First-principles data

r2SCAN gives Be2P3O6F7 (R32) a ρ_calc of 1.64 g/cc, a decomposition energy (negative if stable) of -4 meV atom⁻¹ and a cohesive energy of 5.07 eV atom⁻¹.